First-principles data

DFT (r2SCAN) predicts that the recoil ejection of HfBr2 from the surface of (-111) surface of monoclinic HfO2, originally clean, then Br-substituted (O replaced by 2 Br, 5.3 per nm²) (HfBr2 kicked as a whole normal to and out of the surface, 3 Hf-Br and 1 Hf-O bonds to the surface, Hf lying 2.07 Å below the top atom, 1.31 nm² lateral cell, 0 K) (remark: not checked against measurements) has a frozen-fragment dissociation energy for loss of neutral HfBr2 of 11.18 eV.
r2SCAN+rVV10 on r2SCAN geometries predicts that the recoil ejection of AlH from the surface of pristine Al(111) after an uptake of 1.2 H atoms nm⁻² (kick along the outward normal to the group AlH as a whole, which has 9 Al-Al and 2 H-Al bonds to the surface and whose Al lies 0.86 Å below the highest atom, 0.83 nm² cell at 0 K) (remark: the same calculation in r2SCAN missed its lab check on differences between elements' cohesive energies) has a frozen-fragment dissociation energy for loss of neutral AlH of 3.73 eV.
PBEsol on r2SCAN geometries gives the recoil ejection of GeH2SiF3 from the surface of slab of Si0.5Ge0.5(100)-(2×1) with each dimer atom capped by a single H and HF subsequently added at an areal density of 4.9 nm⁻² (entire GeH2SiF3 fragment knocked perpendicularly away from the surface, initially held by 1 Ge–Si bond with its Ge atom 1.66 Å lower than the highest atom, lateral cell area 1.22 nm², 0 K) (remark: not checked against measurements) a frozen-fragment dissociation energy for loss of neutral GeH2SiF3 of 2.89 eV.
RPBE on r2SCAN geometries gives the recoil ejection of Mo from the surface of pristine Mo(100) after an uptake of 5.1 F atoms nm⁻² (outward kick perpendicular to the surface on the Mo atom (9 Mo-Mo plus 1 Mo-F surface bonds, 1.48 Å below the top atom), 0.79 nm² supercell at 0 K) (remark: the same calculation in r2SCAN missed its lab check on differences between elements' cohesive energies) an unrelaxed removal energy of neutral Mo (all atoms fixed) of 6.48 eV.
RPBE on r2SCAN geometries predicts that the recoil ejection of F from the surface of bare buckled-dimer Ge(100)-p(2×2) + F (1.6 nm⁻²) (outermost F atom with 1 F-Ge bond to the surface, recoil along the outward surface normal, 1.28 nm² cell, 0 K) (remark: the same calculation in r2SCAN missed its lab check on differences between elements' cohesive energies) has an unrelaxed removal energy of neutral F (all atoms fixed) of 4.60 eV.
PBEsol on r2SCAN geometries predicts that the recoil ejection of Cu from the surface of pristine Cu(111) after an uptake of 1.5 O atoms nm⁻² (outward kick perpendicular to the surface on the Cu atom (9 Cu-Cu plus 1 Cu-O surface bonds, 1.09 Å below the top atom), 0.66 nm² supercell at 0 K) (remark: the same calculation in r2SCAN missed its lab check on differences between elements' cohesive energies) has an unrelaxed removal energy of neutral Cu (all atoms fixed) of 5.41 eV.
RPBE on r2SCAN geometries gives the recoil ejection of ZrF from the surface of monoclinic ZrO2(-111) after fluorination to a coverage of 18.0 F/nm² (Zr at z_top − 2.30 Å (z_top = highest atom), ZrF kicked as one unit along the outward normal with its shared ligands, bonded to the surface via 3 Zr-O, 3 Zr-F and 1 F-Zr, A = 1.33 nm², T = 0 K) (remark: not checked against measurements) a frozen-fragment dissociation energy for loss of neutral ZrF of 16.36 eV.
r2SCAN+rVV10 on r2SCAN geometries gives the recoil ejection of SiF2 from the surface of HF-modified α-quartz SiO2(0001) (initially bare, siloxane-bridged, 4.9 HF/nm²) (SiF2 recoiling as a unit along the outward normal, bound to the surface by 2 Si–O bonds, its Si initially 1.34 Å below the uppermost atom, 1.44 nm² supercell at 0 K) (remark: not checked against measurements) a frozen-fragment dissociation energy for loss of neutral SiF2 of 10.75 eV.
HSE06 on r2SCAN geometries predicts that the recoil ejection of SiHBr2 from the surface of initially bare Si(100), with buckled dimers (p(2×2)), then modified (added HBr: 6.8 per nm²) (kick along the outward normal to the group SiHBr2 as a whole, which has 1 Si-Si bond to the surface and whose Si lies 1.29 Å below the highest atom, 1.18 nm² cell at 0 K) (remark: the same calculation in r2SCAN missed its lab check on differences between elements' cohesive energies) has a frozen-fragment dissociation energy for loss of neutral SiHBr2 of 2.56 eV.